Simulation summary

Task: estimate the PBEsol against the same structure relaxed again result for rock-salt ScS in Fm-3m (compare: structure).
Answer: energy in PBEsol above the lower structure in its try's report 19 meV per atom